First-principles data

Mg$_{3}$ZnW$_{4}$N$_{8}$ (C2/m, #12) by evGW0@r2SCAN -> calculated band gap 1.32 eV
Ga$_{2}$Al$_{3}$N$_{4}$P (R3m, #160), $\mathrm{As_{N}}$ (site 3 of 4), site fraction 1/12 by r2SCAN -> lattice constant a 3.316 Å, lattice constant c 41.17 Å, mean distance from the doped site to its 4 nearest neighbours 2.318 Å, change in volume per atom 5.261 %
PdNi$_{2}$Si$_{2}$ (P4/mbm, #127), $\mathrm{Pd_{Ni}}^{0}$, 30-atom simulation cell by LDA -> density of states within about 0.4 eV of the Fermi level 0.181 states/eV per atom
SrPtCuAs2 (P4/nmm), neutral As interstitial, 30-atom cell, from the pure elements by r2SCAN+SOC (remark: doubtful: it includes the strain energy of another functional's geometry) -> defect formation energy 1.90 eV
(0001) Pd$_{2}$Ag$_{7}$ surface (P-31m, #162), film 20.8 angstroms in thickness by HSE06 (remark: doubtful: it includes the strain energy of another functional's geometry) -> surface energy 0.77 J/m²
ZrSi$_{2}$ (C2/c, #15), $\mathrm{Ga_{Si}}$ (next to 2 Si and 6 Zr), site fraction 1/20 by LDA -> density of states within about 0.4 eV of the Fermi level 0.235 states/eV per atom
La$_{8}$Ru$_{3}$Pt$_{2}$ (P-1, #2), $\mathrm{V_{Ru}}^{0}$ (6-fold site), 26 atoms per supercell, pure elements as reference by r2SCAN+SOC (remark: doubtful: it includes the strain energy of another functional's geometry) -> defect formation energy 0.53 eV
Ga4AlSb5 (I-4), (100) surface, 14.5 Å film by WC -> electron affinity 4.04 eV
(11-20) TiNb$_{3}$C$_{2}$P$_{2}$ surface (P3m1, #156), film 6.5 angstroms in thickness by r2SCAN+SOC -> density of states within about 0.2 eV of the Fermi level 0.561 states/eV per atom
MgHg$_{2}$STe$_{2}$ (Cm, #8), $\mathrm{P_{Te}}$ (next to 3 Hg and 1 Mg), site fraction 1/12 by HSE06 (remark: doubtful: it includes the strain energy of another functional's geometry) -> substitution energy 1.81 eV
scheelite-type ScVO4 (I41/a), In substituting for Sc, 1 in 4 by HSE06 -> lattice constant a 4.847 Å, lattice constant c 10.75 Å, mean distance from the doped site to its 8 nearest neighbours 2.271 Å, change in volume per atom 1.341 %
(11-20) TaNb$_{2}$C$_{2}$ surface (R-3m, #166), film 6.3 angstroms in thickness by rev-vdW-DF2 -> density of states within about 0.2 eV of the Fermi level 0.733 states/eV per atom
LaCuO$_{3}$ (R-3c, #167), $\mathrm{As_{Cu}}$, 12.5% As doping by r2SCAN -> density of states within about 0.4 eV of the Fermi level 0.260 states/eV per atom
BaLaNiBiO6 (Cm), Mo substituting for Bi, 1 in 4 by HSE06 (remark: doubtful: it includes the strain energy of another functional's geometry) -> substitution energy -10.12 eV
InAlPAs (Pmm2), neutral Al vacancy (next to 4 As), 32-atom cell, from the pure elements by vdW-DF2 (remark: doubtful) -> defect formation energy 3.71 eV
(110) MgZr$_{2}$Mo surface (P4/mmm, #123), film 7.2 angstroms in thickness by PBEsol -> surface energy 1.75 J/m²
LuAgTe$_{2}$ (P-3m1, #164), $\mathrm{I_{Te}}$, site fraction 1/18 by r2SCAN -> substitution energy 0.54 eV
LiO2 (Pa-3), (001) surface, 4.8 Å film by rev-vdW-DF2 -> density of states within about 0.2 eV of the Fermi level 0.926 states/eV per atom
Ba2Cu2HfS5 (C2/m), neutral S vacancy (next to 2 Cu), 30-atom cell by r2SCAN+D3(BJ) (remark: doubtful: the moment doesn't fit the electron count, so bands are partly filled on this k-mesh) -> net spin moment of the cell 1.111 μB, largest spin moment on one atom 0.044 μB
YMnCrSi$_{2}$ (I-4m2, #119), $\mathrm{V_{Cr}}^{0}$, 25-atom simulation cell by PBEsol -> density of states within about 0.4 eV of the Fermi level 0.744 states/eV per atom, spin polarisation near the Fermi level -18.37 %, net spin moment of the cell 3.429 μB, largest spin moment on one atom 2.057 μB
UPdGa (P-62m, #189), $\mathrm{Zn_{Pd}}$ (next to 6 Ga and 3 U), 16.7% Zn doping by SOGGA -> density of states within about 0.4 eV of the Fermi level 1.862 states/eV per atom, spin polarisation near the Fermi level 68.80 %, net spin moment of the cell 13.51 μB, largest spin moment on one atom 2.145 μB
FePO$_{4}$ (P-1, #2), $\mathrm{V_{Fe}}^{0}$, 36-atom simulation cell by HSE06 (remark: doubtful) -> calculated widest gap near the Fermi level 1.211 eV, calculated gap between filled and empty levels 1.211 eV, net spin moment of the cell 6 μB, largest spin moment on one atom 4.088 μB
(110) NaO surface (Cmce, #64), film 10.7 angstroms in thickness by r2SCAN -> surface energy 0.64 J/m²
ordered Sn$_{0.8}$Ge$_{0.2}$Se$_{2}$ (P-3m1, #164), $\mathrm{Sb_{Sn}}$ (site 2 of 2), site fraction 1/12 by r2SCAN+D3(BJ) -> lattice constant a 3.783 Å, lattice constant c 31.06 Å, mean distance from the doped site to its 6 nearest neighbours 2.744 Å, change in volume per atom 0.243 %